First-principles data

According to TASK, O vacancy with added F near the amorphous ZrO₂/amorphous Al₂O₃ interface (depth in a-Al₂O₃ = 0.1 Å, relative to interface 1) (remark: one site in one model; shallow levels aren't counted) has a stable charge with the Fermi level at the VBM of amorphous ZrO2 of 1 e and a stable charge with the Fermi level at the CBM of amorphous ZrO2 of 0.00 e.